{"formula": "monoclinic HfZrTi₂O₈", "sg": "No. 12", "xc": "PBE", "computed band-gap energy [eV]": 2.14}
{"formula": "trigonal TaW₂CN₂", "sg": "No. 156", "xc": "PBE", "density of states within about 0.2 eV of the Fermi energy [states/eV per atom]": 0.338}